Calculated properties

Formula & Method & Remark & Thermochemical threshold energy at 0 K [eV] \\
\hline
CrBr$_2$ + O⁺ + 2e⁻ channel in the electron ionization of gas-phase CrOBr$_2$ & B2GP-PLYP-D3(BJ)//ωB97X-D3(BJ) & not checked against measurements; spin-contaminated & 18.52 \\